{"formula": "(110)-oriented AgPtLa2Mg4 surface", "sg": "Amm2, No. 38", "case": "7.8 Å film", "xc": "hybrid DFT (HSE06)", "theoretical bandgap [eV]": 0.0}
{"formula": "RhBiBr6", "sg": "C2, No. 5", "case": "free-standing 2D crystal, 1 layer", "xc": "r²SCAN+D3(BJ)", "theoretical bandgap [eV]": 1.9}
{"formula": "(001)-oriented Al2CuAu6 surface", "sg": "Fmmm, No. 69", "case": "12.4 Å film", "xc": "BEEF-vdW", "theoretical bandgap [eV]": 0.0}
{"formula": "LuAP (LuAlO3)", "sg": "Pnma, No. 62", "case": "(001) surface, 5.1 Å film", "xc": "hybrid DFT (HSE06)", "theoretical bandgap [eV]": 4.9}